* tetragonal iron gallium germanide (Fe6GaGe) (#123): DFT-r2SCAN slope of ln(magnetic moment) vs. ln(volume) 0.77, bulk modulus (K) 160 GPa
* monoclinic calcium cobalt iridium oxide (Ca3CoIrO6) (#15): r2SCAN+U energy offset ΔE to the next same-spin valence band 0.00 eV
* hexagonal calcium gallium antimonide (CaGa2Sb2) (#194): r2SCAN+rVV10 Ga–Ga nearest-neighbor distance 2.44 Å, minimum Ga–Sb interatomic distance 2.69 Å, minimum Ca–Sb interatomic distance 3.21 Å
* rhombohedral potassium copper indium chloride (KCu2InCl6) (#148): r2SCAN+rVV10 number of electrons in occupied 3p states per K atom 6.0, occupied K 3p band centre relative to the VBM -13.23 eV, number of electrons in occupied 3d states per Cu atom 9.8, occupied Cu 3d band centre relative to the VBM -0.60 eV, number of electrons in occupied 5s states per In atom 0.9, occupied In 5s band centre relative to the VBM -8.05 eV
* triclinic NaSn(C2O4)F·H2O (#2): r2SCAN+rVV10 elastic stiffness constant C45 -1.8 GPa, elastic stiffness constant C46 -3.3 GPa, elastic stiffness constant C56 -7.3 GPa
* monoclinic Tl2MnI2Br4 (#12): DFT-HSE06 calculated min. direct gap 0.84 eV
* tetragonal La4GeBi2 (#122): r2SCAN+rVV10 volume 33 Å³/atom
* tetragonal lanthanum palladium germanide (La8PdGe5) (#82): DFT-r2SCAN formation enthalpy -0.9 eV atom⁻¹